Calculated properties

With MACE-MPA-0 (machine-learned potential), we obtain for akimotoite (MgSiO3) [R-3] (+3% biaxial strain in the (0001) plane) an E<sub>strain</sub> of 25.07 meV per atom and a mean biaxial stress (tension positive) of 14.19 GPa.

Calculations on SnGeSi6 [P-42m] (+0.75% uniaxial strain along [110]) with PBE yield an E<sub>strain</sub> of 0.508 meV per atom and a σ (uniaxial, tension positive) of 0.989 GPa.

With PW91, we obtain for cubic BaF2 [Fm-3m] (-3% biaxial strain in the (110) plane, other dimensions held) an E<sub>strain</sub> of 17.55 meV per atom and a mean biaxial stress (tension positive) of -4.407 GPa.

With MACE-MPA-0 (machine-learned potential), we obtain for Cs<sub>3</sub>RbClI<sub>3</sub> [R-3m, No. 166] (+2% biaxial strain in (10-10), no Poisson relaxation) an E<sub>strain</sub> of 2.760 meV per atom and a mean biaxial stress (tension positive) of 0.452 GPa.

With PBE, we obtain for KLiHI [P4mm, No. 99] (+3% biaxial strain in (100), no Poisson relaxation) an E<sub>strain</sub> of 5.095 meV per atom and a mean biaxial stress (tension positive) of 0.959 GPa.

Calculations on TlGaSeTe [P-6m2, No. 187] (under biaxial strain of -3% in the (0001) plane) with PBE+D3(BJ) yield an E<sub>strain</sub> of 13.13 meV per atom and a mean biaxial stress (tension positive) of -2.319 GPa.

Calculations on Sc<sub>3</sub>AlN<sub>4</sub> [C2/m, No. 12] (under biaxial strain of -2.4% in the (001) plane) with PET-OMat-S (machine-learned potential) yield an E<sub>strain</sub> of 18.21 meV per atom and a mean biaxial stress (tension positive) of -11.72 GPa.

With PBEsol, we obtain for ScInN<sub>2</sub> [C2/m, No. 12] (under biaxial strain of +2% in the (001) plane) an E<sub>strain</sub> of 11.46 meV per atom and a mean biaxial stress (tension positive) of 7.739 GPa.

Calculations on SnSi<sub>4</sub> [R3m, No. 160] (under biaxial strain of +2.4% in the (0001) plane) with r²SCAN+SOC yield an E<sub>strain</sub> of 14.57 meV per atom and a mean biaxial stress (tension positive) of 4.086 GPa.

Calculations on CdMgTe<sub>2</sub> [P3m1, No. 156] (+1.6% biaxial strain in (0001), no Poisson relaxation) with PET-MAD-S 1.6 (machine-learned potential) yield an E<sub>strain</sub> of 4.674 meV per atom and a mean biaxial stress (tension positive) of 1.312 GPa.

With EAM (force field), we obtain for Fe<sub>3</sub>Co<sub>10</sub>Pt [P3m1, No. 156] (under biaxial strain of -2% in the (0001) plane) an E<sub>strain</sub> of 9.607 meV per atom and a mean biaxial stress (tension positive) of -7.110 GPa.

With PET-OMat-S (machine-learned potential), we obtain for LiHg3 [P63/mmc] (+2.4% biaxial strain in the (0001) plane) an E<sub>strain</sub> of 2.197 meV per atom and a mean biaxial stress (tension positive) of 0.538 GPa.

Calculations on InAlPAs [Pmm2, No. 25] (+1.5% biaxial strain in (001), no Poisson relaxation) with PW91 yield an E<sub>strain</sub> of 4.538 meV per atom and a mean biaxial stress (tension positive) of 2.062 GPa.

Calculations on Ba2SrTi3O9 [Cmmm] (-0.5% biaxial strain in the (001) plane) with rigid-ion Morse (force field) yield an E<sub>strain</sub> of 0.445 meV per atom and a mean biaxial stress (tension positive) of -1.146 GPa.

With WC, we obtain for BeGa<sub>2</sub>O<sub>4</sub> [P2<sub>1</sub>/m, No. 11] (under biaxial strain of +3.6% in the (001) plane) an E<sub>strain</sub> of 17.77 meV per atom and a mean biaxial stress (tension positive) of 6.676 GPa.

Calculations on GaBBi<sub>2</sub> [P3m1, No. 156] (+1.6% biaxial strain in (0001), no Poisson relaxation) with PBE (remark: doubtful) yield an E<sub>strain</sub> of 4.265 meV per atom.

Calculations on KSc<sub>3</sub>VP<sub>4</sub> [P-43m, No. 215] (under biaxial strain of -2.4% in the (001) plane) with PET-OMat-S (machine-learned potential) yield an E<sub>strain</sub> of 6.055 meV per atom and a mean biaxial stress (tension positive) of -1.519 GPa.

Calculations on ZrTaC2 [R-3m] (+2.4% shear strain between [0001] and [1-100]) with MACE-MPA-0 (machine-learned potential) yield an E<sub>strain</sub> of 5.122 meV per atom and a shear stress component of 5.707 GPa.

With GFN1-xTB (tight binding), we obtain for Sn2GeSi5 [Pm] (+1.5% biaxial strain in the (100) plane) an E<sub>strain</sub> of 4.759 meV per atom and a mean biaxial stress (tension positive) of 2.040 GPa.

With SevenNet-l3i5 (machine-learned potential), we obtain for a sheet of AlTaSe2Te2 (+3% uniaxial strain along a shortest lattice vector) (remark: doubtful: it relaxed to a cell whose proportions differ from the given one's by over 8%) an E<sub>strain</sub> of 3.499 meV per atom and an in-plane uniaxial stress (+ tensile, − compressive) of 0.895 N/m.

With LDA, we obtain for ScGe<sub>2</sub>SbTe<sub>5</sub> [P3m1, No. 156] (-3% biaxial strain in (0001), no Poisson relaxation) an E<sub>strain</sub> of 19.87 meV per atom and a mean biaxial stress (tension positive) of -4.024 GPa.

Calculations on ScIn2AlO6 [Cm] (+1% uniaxial strain along [100], other dimensions held) with PBE yield an E<sub>strain</sub> of 0.443 meV per atom and a σ (uniaxial, tension positive) of 1.484 GPa.

With PBEsol, we obtain for Ti<sub>2</sub>N<sub>2</sub>O [Cmc2<sub>1</sub>, No. 36] (under biaxial strain of -3% in the (100) plane) an E<sub>strain</sub> of 10.10 meV per atom and a mean biaxial stress (tension positive) of -2.865 GPa.

With SevenNet-0 (machine-learned potential), we obtain for dwornikite (H<sub>2</sub>NiSO<sub>5</sub>) (+1% [001] uniaxial strain) an E<sub>strain</sub> of 0.230 meV per atom and a σ (uniaxial, tension positive) of 0.745 GPa.

Calculations on a nanosheet of GaSbSe<sub>2</sub>Te (ε<sub>biax</sub> = +1.5% in plane) with rSCAN yield an E<sub>strain</sub> of 3.786 meV per atom and an avg. in-plane σ<sub>2D</sub> (tension > 0) of 1.440 N/m.

With MACE-MPA-0+D3(BJ) (machine-learned potential), we obtain for rutile TiO2 [P42/mnm] (-1.5% biaxial strain in the (001) plane) an E<sub>strain</sub> of 5.191 meV per atom and a mean biaxial stress (tension positive) of -5.374 GPa.

With GFN1-xTB (tight binding), we obtain for Al<sub>3</sub>PAs<sub>2</sub> [P3m1, No. 156] (+2.4% biaxial strain in (0001), no Poisson relaxation) an E<sub>strain</sub> of 11.79 meV per atom and a mean biaxial stress (tension positive) of 3.410 GPa.

Calculations on CdHgSeTe [Pmm2, No. 25] ([001], [010] shear strain component = +3.6%) with LDA yield an E<sub>strain</sub> of 2.507 meV per atom and a shear stress component of 0.736 GPa.

Calculations on 4H-SiC [P6<sub>3</sub>mc, No. 186] (under biaxial strain of +0.5% in the (10-10) plane) with PBEsol yield an E<sub>strain</sub> of 0.851 meV per atom and a mean biaxial stress (tension positive) of 2.701 GPa.

With PBE, we obtain for Al<sub>2</sub>PAs [R3m, No. 160] (+1.5% biaxial strain in (0001), no Poisson relaxation) an E<sub>strain</sub> of 5.485 meV per atom and a mean biaxial stress (tension positive) of 2.614 GPa.

With EAM (force field), we obtain for Co<sub>2</sub>Al<sub>5</sub> [P6<sub>3</sub>/mmc, No. 194] (under biaxial strain of -3% in the (0001) plane) an E<sub>strain</sub> of 6.074 meV per atom and a mean biaxial stress (tension positive) of -2.543 GPa.

Calculations on ZrTi<sub>3</sub>Si<sub>4</sub> [Pm, No. 6] (under biaxial strain of +3% in the (100) plane) with PET-OMAD-S (machine-learned potential) yield an E<sub>strain</sub> of 24.05 meV per atom and a mean biaxial stress (tension positive) of 8.005 GPa.